{"formula": "α-cristobalite SiO2(101) surface with 4.9 single silanol groups per nm²", "case": "band of the symmetric Si-C stretch of CH3 bonded to Si (mixed with the symmetric Si-O stretch of O bonded to two Si; one mode per cell) at the reacting site before the step O-SiMe3* + AlMe3 → O-AlMe2* + SiMe4 (earlier: SiMe3(NMe2) binds at O-H and loses NMe2 as HNMe2), 1.6 nm² surface cell", "xc": "PBEsol", "remark": "not checked against measurements; less sure, as it couples to atoms that were held; rough, from few k-points", "in-plane infrared intensity Ix + Iy per cell [km/mol]": 1.7}